DFT results

Crystal & Symmetry & System & Method & Result & expt. \\
\hline
ordered Sn$_{0.25}$Ge$_{0.375}$Si$_{0.375}$ & No. 8 & arsenic replacing tin ($\mathrm{As_{Sn}}$) (next to 2 Ge, 1 Si and 1 Sn), 12.5% As substitution & DFT-PBEsol & lattice constant a 13.44 Å; lattice constant b 4.069 Å; lattice constant c 7.138 Å; mean distance from the doped site to its 4 nearest neighbours 2.563 Å; change in volume per atom -0.728 % & - \\
yttrium indium nitride YIn$_{2}$N$_{3}$ & No. 63 & - & DFT-r2SCAN & energy of formation -0.62 eV/atom & - \\
TlCl (thallium monochloride) & No. 225 & - & DFT-PBE & energy of formation -1.05 eV/atom & TlCl (Pm-3m): formation enthalpy -204.1 kJ/mol, or -1.058 eV/atom (298 K) \\
yttrium scandium indium nitride Y$_{5}$Sc$_{3}$In$_{4}$N$_{12}$ & No. 119 & - & MACE-MPA-0+D3(BJ) (machine-learned potential) & bulk modulus 177 GPa & - \\